Computed values

Compound, Method, Remark, Interfacial work of separation [J m-2], Metal–substrate work of adhesion W_a (not exceeding 2σ_metal) [J m-2], Contact angle θ [degrees]
AlN(11−20)–Ni(001) interface, r2SCAN+rVV10, this method failed its lab check, 2.51, 2.51, 98